DFT results

According to r²SCAN+rVV10, triclinic C6H13N3O9S2 (P-1) has an energy above hull of 120 meV/atom, a cohesive energy of 4.44 eV/atom and a density of 1.79 g/cm³.

At the r2SCAN level, tetragonal AlAuBaGe2 (I4mm) shows a shear modulus of 36.5 GPa, a Young's modulus of 93.2 GPa, a Poisson ratio of 0.28, a density of 7.41 g/cm³, a hydrostatic bulk modulus of 69.6 GPa and a universal anisotropy index of 0.31.

According to r2SCAN, rhombohedral Cu15Pd2Ba2 (R-3m) has a field gradient Vzz (Ba) of 5.70 ×10²¹ V/m², a field gradient's asymmetry (Ba) of 0.00, a quadrupole coupling size (Ba) of 32.5 MHz, a highest NQR line (Ba) of 16.3 MHz, a field gradient Vzz (Pd) of 4.82 ×10²¹ V/m² and a field gradient's asymmetry (Pd) of 0.00.

According to r2SCAN, hexagonal Ir3MnY2 (P6_3/mmc) has a mean Bader basin volume (Y) of 14.2 Å³, a mean Bader basin volume (Mn) of 12.2 Å³ and a mean Bader basin volume (Ir) of 22.1 Å³.

According to r²SCAN+rVV10, C6H4Cl3NO2S (P21/c) has a mean Bader charge (C) of -0.01 e, a mean Bader charge (H) of 0.11 e, a mean Bader charge (O) of -1.35 e, a mean Bader charge (N) of -0.53 e, a mean Bader charge (S) of 2.89 e and a mean Bader charge (Cl) of -0.02 e.

According to r2SCAN, monoclinic CrCuCaSe3 (P2_1/m) has a shear modulus of 30.5 GPa, a Young's modulus of 78.1 GPa, a Poisson ratio of 0.28, a density of 5.30 g/cm³, a hydrostatic bulk modulus of 57.0 GPa and a universal anisotropy index of 1.1.

According to r2SCAN, Ca4YAu5 (P4/mmm) has an elastic constant (C11) of 87.9 GPa, an elastic constant (C12) of 48.4 GPa, an elastic constant (C13) of 45.3 GPa, an elastic constant (C33) of 89.0 GPa, an elastic constant (C44) of 23.4 GPa and an elastic constant (C66) of 26.5 GPa.

At the r2SCAN level, orthorhombic Al3Rh2NiZr2Hf (Amm2) shows an interband ε2 (3 eV) of 15 and an interband ε2 (5 eV) of 9.6.